- t-ZrO₂ (space group P42/nmc) co-doped with 6.25% Al and 3.12% Ge on cation sites plus 1.56% compensating V_O per O site, fully relaxed, single Zr₂₉Al₂GeO₆₃ SQS: HSE06 on r2SCAN+rVV10 geometries (remark: not checked against measurements) theoretical bandgap energy (counting any defect levels) 5.51 eV
- splitting of CH₃C(CH)CH* into CH₃CCH* and CH* on the Mo₃Si(110) surface with silicon as the outermost layer: r2SCAN+rVV10//rev-vdW-DF2 (remark: not checked against measurements) Δ_rE for separately adsorbed species 0.81 eV
- Si–O bond cleavage in the silicon oxynitride cluster model Si(NHSiH₃)₂(OH)-OSiH₃ by F⁻ in aqueous solution, 3 additional explicit water molecules, 1 M etchant, associative mechanism: PBE0-D3(BJ)/SMD//B3LYP-D4 (remark: this method missed its lab check; the change with temperature is unreliable) log10 of the per-bond transition state theory rate in s⁻¹ at 80 °C in 1 M etchant 0.6
- Si-alloyed polar Pca2₁ HfO₂ with Si on 6.25% of cation sites, film orientation (111), biaxial strain +2%, one Hf₃₀Si₂O₆₄ SQS, switching path: uniform, polar ↔ spacer layer swap: DFT (PBEsol) (remark: the same calculation in r2SCAN+rVV10 missed its lab check; the polar phase is strongly distorted; another path to the same state is lower; real films switch at far lower fields) intrinsic switching field from the maximum slope of the energy path, forward 7.3 MV/cm, intrinsic coercive field for backward switching, from the steepest slope of the energy path 13.6 MV/cm
- gas-phase reaction SiH3(NH2) → SiH3 + NH2: a collision-limit estimate on ωB97M-V//PBE0-D3(BJ) (remark: not checked against measurements) upper bound on log10(k∞/s⁻¹) at 200 °C -30.0, upper bound on log10(k∞/s⁻¹) at 300 °C -21.7, upper bound on log10(k∞/s⁻¹) at 400 °C -15.9
- free-standing wurtzite (P6_3mc) GaN(101̄0) slab with 6 cation layers, 2×1 supercell, 3 HF adsorbed on each surface per 33 Å² cell: PBEsol on r2SCAN+rVV10 geometries (remark: not checked against measurements; some molecules are loosely bound and turn easily; sensitive to the arrangement of H) magnitude of the vacuum-level offset between the two faces 0.00 eV
- loss of one B atom from adsorbed BBB to the surface, forming B2* and B*, on Si-terminated TiSi₂ (C54) (111): RPBE//rev-vdW-DF2 (remark: the surface itself rearranges; only an estimate, as no saddle converged) E_a from the adsorbed reactant 0.58 eV
- near-interfacial oxygen vacancy in the Al₂O₃/Al₀.₂₅Ga₀.₇₅N(0001) system, interface 2, Al₀.₂₅Ga₀.₇₅N (0001̄) (N face)/amorphous Al₂O₃, d = 1.1 Å into the Al₂O₃, site bonded to 3 Al atoms, Fermi level at the VBM of Al₀.₂₅Ga₀.₇₅N, against O₂ molecules: r2SCAN meta-GGA (remark: one site in one model; the defect moves or rebonds away from this site; not converged with the cell's size; not checked against measurements) formation energy for a defect charge of -2 13.10 eV
- (1̄11)-oriented monoclinic ZrO₂ after surface hydroxylation (4.5 × 10¹⁴ OH/cm² in bridging sites), Cl atom (bonded to O and Zr of the surface; accepting an H bond from O) of reacted Cl2 (split into Cl (on Zr) and ClHO (with OH from the slab, on Zr)), surface concentration Γ = 0.75 nm⁻²: r2SCAN on r2SCAN+rVV10 geometries (remark: other products may be lower; less sure, as electrons probably drifted into a level that the hole pulls down) Bader charge of Cl with the core hole (hole charge included) 0.47 e, core-hole-induced increase in the adsorbate's Bader electron count (overestimates CT) 0.51
- gas-phase DEA reaction TiCl₄(OH₂) + e⁻ → TiCl₃(OH₂) + Cl⁻: ωB97M-V//ωB97X-D3(BJ) (remark: not checked against measurements) thermochemical threshold at 0 K -0.59 eV
- Pt_5 cluster on Ru(0001) with a 1/4 ML (2×2) O overlayer in hcp hollow sites: r2SCAN+rVV10 (remark: the slab's magnetism may be an artefact; this method missed its lab check; reactions weren't searched for, so a lower one may exist) relative energy of the surface-bond-cleaving geometry versus the lowest-lying intact geometry -0.49 eV
- adsorbed Cl atom on the Pt(111) surface, Cl areal density 2.1 nm⁻², minimum-energy site: rev-vdW-DF2 (remark: this method missed its lab check on pure metals) adsorption energy (Cl taken from gaseous HCl minus ½ H2, negative if exothermic) -0.60 eV
- formation of RhH(CH₂CHCH₂)(SiHCl₂)(CO) from Rh(CH₂CHCH₂)(CO) and SiH₂Cl₂ by gas-phase oxidative addition: collision theory for hard spheres 5 Å across (remark: not checked against measurements; no saddle was found, and the real rate may be far lower; may be far slower at low pressure) decadic logarithm of an upper limit on the reaction rate constant in cm³ per molecule per second at 100 °C in the high-pressure limit -9.6, decadic logarithm of an upper limit on the reaction rate constant in cm³ per molecule per second at 200 °C in the high-pressure limit -9.5, decadic logarithm of an upper limit on the reaction rate constant in cm³ per molecule per second at 300 °C in the high-pressure limit -9.5, decadic logarithm of an upper limit on the reaction rate constant in cm³ per molecule per second at 400 °C in the high-pressure limit -9.4
- Cl₃W (R3̄, rhombohedral): r2SCAN+rVV10//rev-vdW-DF2 (remark: not checked against measurements; has imaginary modes; open d shells are described poorly without a U) E_f -1.04 eV/atom
- C in place of N at the 180° domain wall on (11-20) in wurtzite AlN, the armchair inversion boundary, charge -1, one defect per 107 Å² of wall: LDA on r2SCAN+rVV10 geometries (remark: not checked against measurements; uncorrected for its images' field, which can attract the wall) defect binding energy at the domain wall, where positive values favour binding -0.008 eV, magnitude of ΔE between the domains on either side of the wall 0.000 eV
- CuAl2 (I4/mcm), free-standing 0.8 nm thick (100) film, 8 atomic layers, both faces Al-terminated and cut 1.09 Å above the next Al layer: RPBE on rescaled r2SCAN geometries (remark: this method missed its lab check on elements' work functions) work function 4.26 eV